DFT results

rhombohedral Al₄CuH₃O₈ (space group R3̄m) was studied in a symmetry test for piezoelectricity, where its largest squared coupling factor of the longitudinal thickness mode equals 0.0 %, its d33,max equals 0.0 pC/N, its magnitude of d33 along [001] equals 0.0 pC/N, its highest longitudinal piezoelectric stress constant equals 0.00 C m⁻², its maximum e31,f equals 0.00 C m⁻² and its piezoelectric voltage coefficient g33 along the direction of its maximum equals 0.0 mV m/N. Li2In3Sn3 (space group I-4m2) (start: r²SCAN) was studied in G0W0 from r2SCAN, where its G0W0 quasiparticle lifetime of electrons 2 eV above the Fermi level equals 20.1 fs, its electron IMFP at 2 eV (G0W0) equals 11.2 nm, its hot-hole lifetime at 2 eV (G0W0) equals 3.9 fs, its inelastic scattering length of holes at 2 eV in the G0W0 approximation equals 2.2 nm and its electron IMFP at 5 eV (G0W0) equals 2.4 nm. Within HSE06, cubic Ce₃N₄ (space group I4̄3d) is found to have a heat of formation of -1.21 eV/atom. Within PBEsol, cubic Ir₆La₄O₁₉ (space group I23) (remark: the magnetic order is undecided) is found to have a largest local moment of 0.18 μ_B, a magnetization of 0.02 T, an abs((N_↑ − N_↓)/(N_↑ + N_↓)) at EF of 10 % and an energy of the lowest non-ferromagnetic order relative to the ferromagnetic state of 0.0 meV per magnetic atom.